RPBE run on L10 NbIr finished: bulk modulus = 249 GPa; vs experiment: bulk modulus 301 GPa (CuAu type)
vdW-DF3-opt2 run on rocksalt NbC finished: bulk modulus = 311 GPa; vs experiment: bulk modulus 311 GPa (NaCl type)
BLYP run on EuB6 (Pm-3m) finished: bulk modulus = 145 GPa; vs experiment: bulk modulus 167 GPa (200 K, from elastic constants)
HSE06 run on calcite-type MgCO3 finished: bulk modulus = 113 GPa; vs experiment: bulk modulus 114 GPa (magnesite)